First-principles data

compound  system  method  minimum adsorbate–surface Co–Si distance [Å]  shortest bond between an Co atom of the adsorbate and an Co atom of the surface [Å]  minimum adsorbate–surface C–Co distance [Å]  r_max(Co–C), adsorbate-internal bonds [Å]  maximum C–C bond distance in the adsorbate [Å]  r_max(C–O), adsorbate-internal bonds [Å]
CoCp(CO)2 adsorbed on Co/Si-terminated CoSi(100) precovered with 5.1 CH3 per nm²  1.56 nm² cell  rev-vdW-DF2  2.41  2.61  1.78  2.17  1.45  1.19